DFT (r2SCAN) predicts that indium incorporated on the gallium sublattice neighboring hafnium incorporated on the gallium sublattice in monoclinic gallia (charge +1, on the Ga site with 6 O at 1.94 to 2.07 Å, atom: O with 2 Ga at 1.88 to 2.12 Å, 1 Hf at 2.15 Å and 1 In at 2.19 Å, 2.1 Å from the defect) has a Bader charge of O (ground state) of -1.33 e and a change in the Bader charge of O (from the perfect crystal) of -0.02 e.
DFT (r2SCAN) predicts that hydrogen in an interstitial position neighboring yttrium incorporated on the hafnium sublattice in ordered Hf$_{0.5}$Zr$_{0.5}$O$_2$ (Pc) (0 charge state, polar o-phase, Hf and Zr ordered on alternate (001) planes) has a Bader charge of O (one atom 2.9 Å from the defect's centre) of -1.35 e, a Bader charge of Hf (one atom 3.0 Å from the defect's centre) of 2.65 e, a Bader charge of O (one atom 3.1 Å from the defect's centre) of -1.33 e, a Bader charge of O (one atom 3.2 Å from the defect's centre) of -1.35 e, a Bader charge of O (mean over 2 atoms 3.4 Å from the defect's centre) of -1.35 e and a Bader charge of O (one atom 3.5 Å from the defect's centre) of -1.33 e.
r2SCAN on r2SCAN+rVV10 geometries predicts that a surface O atom (bonded to H and Ge, and to Al of the adsorbate; level with the adsorbate-free surface's top heavy atom) beside the adsorbed product of the step O-H* + AlCl3 → O-AlCl2* + HCl on Ge(100)-2×1 surface saturated with H–Ge–Ge–OH dimers, all oriented the same way within a row (adsorption density 0.78 nm⁻²) (remark: the product may have lower forms) has a Bader charge of O (ground state) of -1.37 e and a Bader charge of O (with the core hole, counting its charge) of -0.85 e.
DFT (r2SCAN) predicts that yttrium incorporated on the zirconium sublattice neighboring silicon incorporated on the zirconium sublattice in baddeleyite (zirconium oxide) (charge state -1) has a Bader charge of O (one atom 4.3 Å from the defect's centre) of -1.36 e, a Bader charge of Zr (one atom 4.6 Å from the defect's centre) of 2.65 e and a Bader charge of Zr (one atom 4.7 Å from the defect's centre) of 2.65 e.
r2SCAN on r2SCAN+rVV10 geometries predicts that a surface O atom (bonded to 2 Al, and to C of the adsorbate; 0.4 Å above the adsorbate-free surface's top heavy atom) beside intact adsorbed dicobalt hexacarbonyl tert-butylacetylene on bare (0001) surface of α-Al$_2$O$_3$ (adsorption density 0.73 nm⁻²) (remark: a bond of the surface opens) has a Bader charge of O (ground state) of -1.41 e and a Bader charge of O (with the core hole, counting its charge) of -0.84 e.
DFT (r2SCAN) gives Lu on Hf's site next to Sn on Hf's site in monoclinic HfO2 (P21/c) (charge -1) a Bader charge of O (mean over 2 atoms 3.1 Å from the defect's centre) of -1.33 e, a Bader charge of Hf (one atom 3.1 Å from the defect's centre) of 2.65 e, a Bader charge of O (one atom 3.2 Å from the defect's centre) of -1.35 e, a Bader charge of O (one atom 3.6 Å from the defect's centre) of -1.34 e, a Bader charge of O (one atom 3.9 Å from the defect's centre) of -1.37 e and a Bader charge of O (one atom 4.0 Å from the defect's centre) of -1.35 e.
r2SCAN on r2SCAN+rVV10 geometries gives an O atom (bonded to C and Si, and to Si of the surface; O-C 1.49 Å, O-Si 1.85 Å, O-surface Si 1.75 Å) of intact adsorbed Si(OEt)4 on beta-Si$_3$N$_4$ (0001) (clean surface) (adsorption density 0.67 nm⁻²) (remark: the surface is metastable, as it has a lower form; partly dissociated, with a bond stretched by over 18%) a Bader charge of O (ground state) of -1.44 e, a Bader charge of O (with the core hole, counting its charge) of -0.86 e and an adsorbate's gain of Bader electrons with the core hole (which overstates the charge transfer) of 0.19.
DFT (r2SCAN) gives F on O's site next to Mg on Ti's site in tetragonal SrTiO3 (I4/mcm) (charge -1, on the O site with 2 Ti at 1.96 Å and 4 Sr at 2.76 Å) a Bader charge of O (mean over 2 atoms 3.5 Å from the defect's centre) of -1.32 e, a Bader charge of O (one atom 3.6 Å from the defect's centre) of -1.31 e, a Bader charge of Ti (one atom 3.9 Å from the defect's centre) of 2.28 e, a Bader charge of Ti (one atom 4.0 Å from the defect's centre) of 2.28 e and a Bader charge of O (one atom 4.9 Å from the defect's centre) of -1.27 e.
r2SCAN on r2SCAN+rVV10 geometries predicts that a surface O atom (bonded to 3 La, and to Ru of the adsorbate; 0.1 Å above the adsorbate-free surface's top heavy atom) beside intact adsorbed RuO4 on hexagonal La$_2$O$_3$ with a bare (0001) surface (adsorption density 0.83 nm⁻²) has a Bader charge of O (ground state) of -1.26 e.
r2SCAN on r2SCAN+rVV10 geometries predicts that a surface O atom (bonded to 2 Ti, and to Al of the adsorbate; level with the adsorbate-free surface's top heavy atom; one of 2 alike) beside the adsorbed product of the step AlMe3 → AlMe2* + Me* on bare rutile TiO2(110) (coverage 0.87 per nm²) (remark: the product may have lower forms) has a Bader charge of O (ground state) of -1.30 e and a Bader charge of O (with the core hole, counting its charge) of -0.82 e.
DFT (r2SCAN) predicts that a vacancy on the aluminum sublattice neighboring hafnium incorporated on the aluminum sublattice in rhombohedral perovskite lanthanum aluminum oxide (charge state -2) has a Bader charge of O (one atom 0.3 Å from the defect's centre) of -1.30 e, a Bader charge of La (one atom 2.6 Å from the defect's centre) of 2.13 e, a Bader charge of O (mean over 2 atoms 2.6 Å from the defect's centre) of -1.46 e, a Bader charge of O (mean over 2 atoms 2.7 Å from the defect's centre) of -1.44 e, a Bader charge of O (mean over 4 atoms 2.9 Å from the defect's centre) of -1.45 e and a Bader charge of O (one atom 3.9 Å from the defect's centre) of -1.46 e.
DFT (r2SCAN) predicts that lithium incorporated on the zinc sublattice neighboring indium incorporated on the zinc sublattice in zinc monoxide (charge 0, atom: O with 2 Zn at 1.96 Å, 1 Li at 2.00 Å and 1 In at 2.02 Å, 2.0 Å from the defect) has a Bader charge of O (ground state) of -1.27 e and a change in the Bader charge of O (from the perfect crystal) of 0.00 e.
r2SCAN on r2SCAN+rVV10 geometries predicts that an O atom (bonded to 2 Si of the surface) of reacted N2O (split into N2 (with no bond to the surface) and O (on Si)) on bare Si0.5Ge0.5(100), with buckled dimers (p(2×2)) (coverage 0.82 per nm²) (remark: one random arrangement of the alloy; other products may be lower) has a Bader charge of O (ground state) of -1.64 e, a Bader charge of O (with the core hole, counting its charge) of -0.99 e and an adsorbate's gain of Bader electrons with the core hole (which overstates the charge transfer) of 0.34.
DFT (r2SCAN) predicts that Na on Cu's site next to Zn on Cu's site in Cu2O (Pn-3m) (charge +1, atom: O with 1 Zn at 1.83 Å, 2 Cu at 1.83 Å and 1 Na at 2.12 Å, 1.8 Å from the defect) has a Bader charge of O (ground state) of -1.16 e and a change in the Bader charge of O (from the perfect crystal) of -0.06 e.
r2SCAN on r2SCAN+rVV10 geometries gives an O atom (bonded to Ru, and to Al of the surface; one of 3 alike) of intact adsorbed RuO4 on clean Al(111) surface (adsorption density 0.91 nm⁻²) (remark: at best metastable, as a reacted form is lower) a Bader charge of O (ground state) of -1.20 e, a Bader charge of O (with the core hole, counting its charge) of -0.80 e, an adsorbate's gain of Bader electrons with the core hole (which overstates the charge transfer) of 0.72 and a range of the initial-state O 1s shifts over the like atoms (highest less lowest) of 0.12 eV.
r2SCAN on r2SCAN+rVV10 geometries predicts that an O atom (bonded to C, and to W of the surface) of intact adsorbed benzaldehyde on bare W(110) (coverage 0.88 per nm²) has a Bader charge of O (ground state) of -1.12 e, a Bader charge of O (with the core hole, counting its charge) of -0.71 e and an adsorbate's gain of Bader electrons with the core hole (which overstates the charge transfer) of 0.69.
r2SCAN on r2SCAN+rVV10 geometries gives an O atom (bonded to S and Zn of the surface; O-surface S 1.65 Å, O-surface Zn 1.99 Å) of reacted O3 (split into 3 × O (on S and Zn)) on bare zinc-blende ZnS(110) (adsorption density 0.82 nm⁻²) (remark: other products may be lower) a Bader charge of O (ground state) of -1.28 e, a Bader charge of O (with the core hole, counting its charge) of -0.78 e and an adsorbate's gain of Bader electrons with the core hole (which overstates the charge transfer) of 0.35.
DFT (r2SCAN) gives an O atom (bonded to 3 Hf at 1.99 to 2.31 Å; 2.7 Å from the defect's centre; 4.0 Å into the amorphous HfO2 from the electrode's outer plane) at interstitial O (1.9 Å into the amorphous HfO2 from the electrode's outer plane) in a stack of TiN(001)–amorphous HfO$_2$–TiN(001) junction (remark: one small model of the interface; the stack has a lower, rebuilt form; includes a wider rearrangement of the stack; atoms move off their sites) a Bader charge of O (ground state) of -1.31 e and a gain of electrons on the atom with a core hole (in the bands within about 1 eV of the Fermi level) of 0.00.
r2SCAN on r2SCAN+rVV10 geometries predicts that an O atom (bonded to C, and to In of the surface) of intact adsorbed HCOOH on hydroxylated (111) surface of bixbyite-type In$_2$O$_3$ with a bridging OH coverage of 3.4 nm⁻² (adsorption density 0.56 nm⁻²) (remark: at best metastable, as a reacted form is lower) has a Bader charge of O (ground state) of -1.25 e, a Bader charge of O (with the core hole, counting its charge) of -0.73 e and an adsorbate's gain of Bader electrons with the core hole (which overstates the charge transfer) of 0.38.
DFT (r2SCAN) predicts that silicon incorporated on the yttrium sublattice neighboring hafnium incorporated on the yttrium sublattice in cubic yttrium(III) oxide (charge 0, on the Y site with 6 O at 2.25 to 2.33 Å, atom: O with 1 Hf at 2.05 Å and 2 Y at 2.17 to 2.19 Å, 2.1 Å from the defect) has a Bader charge of O (ground state) of -1.38 e and a change in the Bader charge of O (from the perfect crystal) of 0.09 e.
r2SCAN on r2SCAN+rVV10 geometries predicts that a surface O atom (bonded to 5 Mg, and to Si of the adsorbate; 0.2 Å above the adsorbate-free surface's top heavy atom) beside intact adsorbed Si(OEt)4 on clean MgO(100) (adsorption density 0.71 nm⁻²) has a Bader charge of O (ground state) of -1.68 e and a Bader charge of O (with the core hole, counting its charge) of -0.96 e.
DFT (r2SCAN) predicts that an O atom (bonded to 4 Al at 1.87 to 2.10 Å; 5.4 Å into the amorphous Al2O3 from the electrode's outer plane) in a stack of TaN(001)–amorphous Al$_2$O$_3$–TaN(001) junction (remark: one small model of the interface; the stack has a lower, rebuilt form) has a Bader charge of O (ground state) of -1.73 e and a gain of electrons on the atom with a core hole (in the bands within about 1 eV of the Fermi level) of 0.00.
DFT (r2SCAN) predicts that K on Sn's site next to Y on Sn's site in α-SnO (P4/nmm) (charge 0) has a Bader charge of O (one atom 1.5 Å from the defect's centre) of -1.34 e, a Bader charge of O (one atom 1.6 Å from the defect's centre) of -1.34 e, a Bader charge of O (mean over 2 atoms 3.1 Å from the defect's centre) of -1.35 e, a Bader charge of Sn (one atom 3.1 Å from the defect's centre) of 1.31 e, a Bader charge of Sn (one atom 3.2 Å from the defect's centre) of 1.31 e and a Bader charge of O (mean over 2 atoms 3.2 Å from the defect's centre) of -1.31 e.
DFT (r2SCAN) predicts that $\mathrm{O_{i}}$ diffusion in rhenium (P6$_3$/mmc) (O at the maximum of the energy profile for [001] diffusion, neighboring 3 Re) has a Bader charge of O of -1.07 e and a Bader volume of O of 7.2 Å³.